DFT results

Formula, System, Method, Remark, Result
O interstitial in an amorphous In-Ga mixed oxide (In:Ga = 3:1 by moles of metal), "where at net charge 0 the defect is a peroxide dumbbell, its two O ends bound to In at 2.12/2.24 Å and 2.20/2.28 Å respectively", hybrid DFT (HSE06), "a learned potential made the glass; not checked against measurements, and a related check on crystals missed; one site in one model", (0/2−) transition level above the valence band 1.77 eV
alpha-tellurium dioxide, point defect Clᵢ, DD-RSH-CAM, a lower state may be missing; the host's gap may be too wide; this method missed its lab check, (+/−) transition level above the valence band 1.71 eV; (+/−) transition level below the conduction band 3.22 eV
Se_Ge in free-standing puckered monolayer GeSe, -, hybrid DFT (HSE06), an unsure charge correction; such values missed their lab check, (−/2−) double acceptor level above the valence band 1.14 eV; (−/2−) double acceptor level below the conduction band 0.76 eV; defect level ε(-1/-2) with respect to the vacuum level -3.97 eV
ferroelectric orthorhombic zirconium dioxide, point defect Niᵢ, G₀W₀@r²SCAN + r²SCAN relaxation energies, a lower state may be missing; less sure for a partly filled d or f shell; the host's gap may be too narrow; not converged with the cell's size; not checked against measurements, (4+/3+) transition level above the valence band 0.78 eV; (+/0) donor level above the valence band 3.93 eV; (0/2−) transition level above the valence band 4.79 eV